DFT results

Within scalar-relativistic ωB97M-V, a neutral Mg atom interacting with a neutral S atom in vacuum (lowest electronic state found, relative to the separated-atom limit) (remark: not checked against measurements) is found to have an interatomic potential energy U(r) at r = 0.9 Å of 73.03 eV, an interatomic potential energy U(r) at r = 1 Å of 49.54 eV, an interatomic potential energy U(r) at r = 1.1 Å of 34.31 eV, an interatomic potential energy U(r) at r = 1.2 Å of 23.70 eV, an interatomic potential energy U(r) at r = 1.3 Å of 15.88 eV and an interatomic potential energy U(r) at r = 1.4 Å of 10.02 eV.
Within r²SCAN+rVV10, antipolar o-HfO2 (Pbca) with 6.25% Be cation substitution compensated by 3.12% vacancies on the O sublattice (no applied stress, one SQS realization with cell contents Hf30Be2O62) (remark: not checked against measurements) is found to have a pseudocubic short-axis length of 5.008 angstrom, an intermediate-length cell edge in the pseudocubic setting of 5.064 angstrom and a maximum pseudocubic lattice parameter of 5.187 angstrom.
Within HSE06, interstitial Fe (Fe_i) in silicon-I (charge 0, spin 1, about Td symmetry, nucleus: Si with 4 Si at 2.35 to 2.36 Å, 4.52 Å from the atom with the most spin, mean of 12 alike) is found to have an atomic spin population (Voronoi partitioning) of 0.000 electrons, a PAW-sphere p spin population of the atom of 0.002 electrons and a d-orbital spin population in the atom's PAW sphere of -0.001 electrons.
Within r²SCAN+rVV10//rev-vdW-DF2, the CH2CO* → CH2* + CO* reaction on nickel-terminated δ-Ni2Si(100) (axes b < a < c) (remark: the same calculation in rev-vdW-DF2 missed its lab check) is found to have an energy barrier for the surface reaction from the adsorbed initial state of 0.17 eV and a TS energy vs. gas-phase reactant of -1.48 eV.
An O atom (bonded to 1 In and 3 Zn; 3.25 Å from the defect) at interstitial H (charge -1; as H on metal; nearest metals Ga at 1.7 Å, Zn at 1.7 Å, Zn at 2.8 Å, Ga at 3.1 Å and Zn at 3.2 Å) in amorphous InGaZnO4 was studied in r2SCAN (remark: not checked against measurements; a learned potential made the glass; usually not the lowest form at this charge; without the cell's charged background, about 0.2 eV higher per unit of positive charge; with the core hole its sign may differ), where its initial-state chemical shift of the O 1s binding energy from its mean in the defect-free film equals -0.41 eV and its initial-state ΔBE(O 1s) vs. the same atom without the defect equals 0.26 eV.
Within transition-state theory on optB88-vdW//r²SCAN+rVV10, the reaction HfCl4 → HfCl3* + Cl* at a full inhibitor layer of trimethoxy(propyl)silane (bound by Si(nPr)(OMe)3 → SiC6H15O3* + ½ H2; 1.8 per nm²) on bare Pt(111) (1.67 nm² cell, gas at 10 Pa) (remark: not checked against measurements; from a constrained structure, not a true saddle; the product can fall back, so it assumes a further step that takes 1 s; the top may be a constrained point on the way into the layer; with estimated vibrations) is found to have a log₁₀ of the net reaction rate per surface site (s⁻¹) at 150 °C, side reactions ignored of -4.3, a log₁₀ of the net reaction rate per surface site (s⁻¹) at 250 °C, side reactions ignored of -3.7 and a log₁₀ of the net reaction rate per surface site (s⁻¹) at 350 °C, side reactions ignored of -4.8.
Within RPBE//r²SCAN+rVV10, the reaction Al* + 3 HCOOH(g) → Al vacancy holding 3 H + Al(HCOO)3(g) at a top Al atom (originally bonded to 3 O) on clean α-Al2O3(0001) surface (1.37 nm² supercell) (remark: r2SCAN+rVV10 missed its lab check on which materials etch) is found to have an energy change of the overall reaction per etched atom of -1.48 eV.
Within HSE06, an O vacancy with added 2 F near the interface of amorphous HfO2 on amorphous InGaZn4O7 (1.8 Å into the amorphous HfO2 from interface 1) (remark: one site in one model; shallow levels aren't counted) is found to have a thermodynamically stable charge state for all Fermi levels in the gap of amorphous InGaZn4O7 of 0.00 e.
Within r²SCAN with HSE06 band edges, substitutional C on the N site (C_N) in Al3YN4 (Cm) (ordered alloy, substitution at a 2a site surrounded by 2 aluminum and 2 yttrium atoms on average 1.99 Å away, grown to best favour this substitution, with carbon and nitrogen chemical potentials of 0 and -2.67 eV referenced to the pure elements) (remark: the host itself is unstable; the chemical potentials are unsure; not checked against measurements) is found to have an energy of formation for net charge +2 with the electron chemical potential at the VBM of -1.42 eV, an energy of formation for net charge 0 with the electron chemical potential at the VBM of 1.97 eV and an energy of formation for net charge -1 with the electron chemical potential at the VBM of 4.22 eV.
Within r²SCAN+rVV10, Si(nPr)Cl3 adsorbed on hydroxylated monoclinic ZrO2(-111), with 4.5 bridging OH per nm² (non-dissociative adsorption, θ = 0.75 nm⁻²) (remark: partly dissociated, with a bond stretched by over 18%; at best metastable, as a reacted form is lower in r2SCAN+rVV10; a bond of the surface opens) is found to have a deformation energy of the substrate of 2.54 eV, an E(adsorbate in adsorbed geometry) − E(relaxed free adsorbate) of 4.32 eV, an adsorbate-slab interaction energy, excluding deformation energies of -8.90 eV and an Ec^nl contribution to E_ads of -0.62 eV.
Within PBE0-D3(BJ)//ωB97X-D3(BJ), the gas-phase dissociative electron attachment e⁻ + Ir(CO)(PMe3) → Ir(PMe3)⁻ + CO (remark: not checked against measurements; includes a large, rough spin-orbit shift; a ground state's spin is unsure) is found to have a thermodynamic threshold (T = 0 K) of 2.45 eV.
A freestanding 1.11-nm-thick (0001)-oriented thin film of molybdenum phosphide (P-6m2) (7 atomic layers, Mo-terminated on both sides, ordered H adlayer of 5.5 atoms/nm² on the top surface, T = 300 K, transport along [1-100]) was studied in r2SCAN (remark: not checked against measurements), where its ballistic conductance per unit width at E − EF = -0.2 eV equals 9.48 G₀/nm, its ballistic conductance per unit width at E − EF = -0.1 eV equals 8.70 G₀/nm, its ballistic conductance per unit width at E − EF = +0.1 eV equals 8.38 G₀/nm and its ballistic conductance per unit width at E − EF = +0.2 eV equals 8.14 G₀/nm.
adsorbed CH3CH2CH2CH3 on the Ru/Si-terminated (110) surface of CsCl-type RuSi was studied in RPBE//rev-vdW-DF2 (remark: the same calculation in rev-vdW-DF2 missed its lab check), where its binding energy to the surface (negative if bound) equals 0.33 eV and its formation energy w.r.t. CH4(g) + H2(g) equals 2.71 eV.
splitting of chemisorbed MoF5 into adsorbed MoF4 and a fluorine adatom on Si-terminated Mo3Si(110) was studied in harmonic transition-state theory on rev-vdW-DF2 (remark: this method missed its lab check on barriers; further bonds break past the saddle), where its log10 of the forward rate constant in s⁻¹ at 200 °C equals 11.0, its log10 of the forward rate constant in s⁻¹ at 300 °C equals 11.4, its log10 of the forward rate constant in s⁻¹ at 400 °C equals 11.7 and its log10 of the reactive sticking probability at 300 °C equals 0.0.
Within r²SCAN+rVV10 on r²SCAN geometries, an interstitial Cu in porous organosilicate glass (SiCOH) (methyl:Si ratio 2:3) (q = +1 e, averaged over the simulation cells) (remark: not checked against measurements; the glass is a bond-switching model) is found to have an activation barrier for moving 10 Å from the ground-state site of 0.90 eV.
Tricarbonyl(trimethylenemethane)ruthenium adsorbed on a full inhibitor layer of butanethiol (bound by BuSH + OH* → C4H9S* + H2O; 3.3 per nm²) on amorphous HfO2 with 6.7 OH per nm² (1.19 nm² cell) was studied in transition-state theory on HSE06-D3(BJ)//r²SCAN+rVV10 (remark: not checked against measurements; one patch of a glass that a learned potential made; with estimated vibrations), where its Arrhenius Ea for molecular desorption at 250 °C equals 0.59 eV, its log10(k_des/s⁻¹) for molecular desorption at 150 °C equals 10.5, its log10(k_des/s⁻¹) for molecular desorption at 250 °C equals 11.9 and its log10(k_des/s⁻¹) for molecular desorption at 350 °C equals 12.8.
near-interfacial V_O defect with one S atom added, a-Al2O3 on a-InGaZnO4 (6.4 Å from interface 1 on the amorphous InGaZnO4 side) was studied in HSE06 (remark: one site in one model; the defect moves or rebonds away from this site; a lower structure may be missing; not checked against measurements), where its sulfur binding energy (positive when bound, relative to the free atom) for EF at the bottom of the conduction band of amorphous InGaZnO4 equals 2.50 eV.
the gas-phase dissociation MoO2Br2 → MoOBr2 + O was studied in r²SCAN-D4//ωB97X-D3(BJ) (remark: not checked against measurements), where its BDE(0 K) equals 6.38 eV.
Within rev-vdW-DF2, a 4-atom Au cluster on monolayer WS2 (lowest form found, unreacted with the surface) (remark: the same calculation in r2SCAN+rVV10 missed its lab check) is found to have a binding energy per atom relative to isolated adatoms (positive = bound) of 1.26 eV, an E_detach (one atom to an isolated adatom) of 2.03 eV, an E_form per atom (vs. bulk metal) of 1.29 eV, a per-atom atomisation energy of the adsorbed cluster into gas-phase atoms, leaving the clean slab of 2.08 eV and a fragmentation energy into adsorbed clusters of 2 and 2 atoms of 1.02 eV.
the reaction of HF with the indium silicate model compound In(OH)2(H2O)-OSi(OH)3 to break the In–O bond under aqueous conditions (3 added explicit waters, c(etchant) = 1 mol/L, via initial addition of the new group to the metal) was studied in ωB97M-V/SMD//B3LYP-D4 (remark: this method missed its lab check; includes the metal's uptake of water; the metal may hold too few waters; forms with a further bridge, which can be much lower, were left out), where its G(reactant complex) − G(separated reactants) at 25 °C equals -39.6 kJ/mol, its free energy of the In–F bond-forming transition state TS1 relative to the isolated reactants at 25 °C equals -22.6 kJ/mol, its free-energy difference at 25 °C (first intermediate, with the bond intact and a non-water entering group attached to the metal, minus separated reactants) equals -55.9 kJ/mol, its Gibbs free energy change from the isolated reactants to the second transition state (involving 2 H transfers) at 25 °C equals -25.0 kJ/mol, its G(INT2) − G(separated reactants) at 25 °C (bond intact, new non-aqua ligand on the metal) equals -36.5 kJ/mol and its TS3 free energy vs. free reactants (In-O bond rupture, 25 °C) equals -18.8 kJ/mol.
The etch reaction Ru(s) + Hhfac(g) → Ru(hfac)(g) + 0.5 H2(g) of bulk-phase Ru (P63/mmc) was studied in RPBE//r²SCAN+rVV10 (remark: only r2SCAN+rVV10 has a lab check's verdict; another spin state is close in energy), where its energy change of the overall reaction per etched atom equals 4.25 eV.
N on O's site in amorphous In-Ga-Zn oxide (In:Ga:Zn = 3:2:1) (at an O site originally bonded to Ga at 1.84 Å, In at 2.08 Å, In at 2.11 Å) was studied in HSE06 (remark: a learned potential made the glass; not checked against measurements, and a related check on crystals missed; the RPA puts such levels lower in energy; one site in one model), where its transition level ε(+1/−1) measured down from the CBM equals 0.36 eV.
Within r²SCAN-D4//PBE0-D3(BJ), gaseous NbF3 (remark: a ground state's spin is unsure) is found to have an EBS − ET (broken-symmetry singlet vs triplet) of 9.3 kJ/mol.
The reaction O-H* + Ru(EtCp)(NC4H4) → O-Ru(EtCp)* + pyrrole (Ru(EtCp)(NC4H4) = (ethylcyclopentadienyl)(pyrrolyl)ruthenium) at a full inhibitor layer of acetic acid (bound by AcOH + OH* → C2H3O2* + H2O; 0.7 per nm²) on SiOCH, modeled as methylated amorphous SiO2 with 2.8 Si-CH3 and 1.4 OH per nm² (surface cell area 1.45 nm²) was studied in rev-vdW-DF2//r²SCAN+rVV10 (remark: not checked against measurements; one patch of a glass that a learned potential made; the slab may have a lower form), where its final-state energy with products adsorbed, relative to reactants at infinite separation equals 0.49 eV and its reaction energy between isolated reactants and isolated products equals 1.44 eV.
Within CCSD(T)//PBE0-D3(BJ), the gas-phase reaction Sn(iPr)(NMe2)3 + H2O → Sn(NMe2)3(OH) + C3H8 (remark: not checked against measurements; the barrier from the reactants' complex may be much higher) is found to have an enthalpy of activation at 298 K (one step, relative to separated reactants) of 146.7 kJ/mol.
Within r²SCAN+rVV10//rev-vdW-DF2, I loss from SiCl2I2* to give SiCl2I* and I* on the Si-terminated (210) facet of TiSi (axis convention b < c < a) (remark: the same calculation in rev-vdW-DF2 missed its lab check; the barrier may be too low, as DFT didn't follow the whole path; it probably has a faster way to split) is found to have a TS energy vs. gas-phase reactant of -1.89 eV.
Ta(NH2)F5 adsorbed on N-terminated ε-TaN(10-11) was studied in rev-vdW-DF2 (remark: a bond is so stretched that an adsorbate may be little more than its pieces; some starts fell apart, so it may be short-lived), where its longest intra-adsorbate N-H bond length equals 1.03 angstrom.
Within harmonic transition-state theory on r²SCAN+rVV10//rev-vdW-DF2, the elementary step *MoO2Cl2 → *MoO2Cl + *Cl on tetragonal-phase MoSi2(110) with mixed Mo/Si termination (remark: the same calculation in rev-vdW-DF2 missed its lab check on barriers; it probably has a faster way to split) is found to have a log10 of the forward rate constant in s⁻¹ at 200 °C of 9.3, a log10 of the forward rate constant in s⁻¹ at 300 °C of 10.0, a log10 of the forward rate constant in s⁻¹ at 400 °C of 10.5, a log10(k_rev/s⁻¹) at 300 °C, per site at unit coverages of 10.0 and a log10 of the reactive sticking probability at 300 °C of 0.0.
Within r2SCAN, substitutional Al on the Ga site (Al_Ga) in β-gallium(III) oxide (net charge 0, at the Ga lattice position having 6 O atoms 1.94 to 2.07 Å away) (remark: such values missed their lab check) is found to have an O 1s binding-energy shift from the defect-free crystal in the initial-state approximation (average of 4 atoms 1.9 Å from the defect center) of -0.15 eV, an O 1s binding-energy shift from the defect-free crystal in the initial-state approximation (average of 2 atoms 2.0 Å from the defect center) of -0.09 eV, an O 1s binding energy shift relative to defect-free bulk in the initial-state approximation (single atom 3.4 Å from the defect centre) of -0.07 eV and an O 1s binding energy shift relative to defect-free bulk in the initial-state approximation (single atom 3.5 Å from the defect centre) of -0.04 eV.
the reaction Ti(NH3)CpCl2* → Ti(HCl)(NH2)CpCl* on N/Ti-terminated TiN(100) was studied in rev-vdW-DF2 (remark: this method missed its lab check; only an estimate, as no saddle converged), where its energy barrier for the surface reaction from the adsorbed initial state equals 2.72 eV.
Within r2SCAN, the Σ5 (310)[001] symmetric tilt coincidence-site-lattice boundary in CsCl-type NiAl with Cl occupying the Ni site (solute at the most compressed Ni site of the GB, 1 atom per 0.78 nm²) (remark: not checked against measurements; the solute relaxes over 1 Å off that site) is found to have a segregation energy relative to a substitutional site in bulk NiAl (negative = favorable segregation) of -0.96 eV.
the gas-phase reaction Zn(N(CH3)2)(C2H5) → ZnH(C2H5) + CH3NCH2 was studied in ωB97M-V//PBE0-D3(BJ) (remark: this method missed its lab check on main-group barriers), where its ΔH‡_298 (single step) equals 172.7 kJ/mol.